Simulation summary

formula & symmetry & method & remark & energy of mixing from CaO2 and CaS2 in the Immm structure [meV/atom] \\
\hline
CaSO & Imm2 & DFT-LDA & doubtful: the cell and its end members may not have kept one structure & -88.23 \\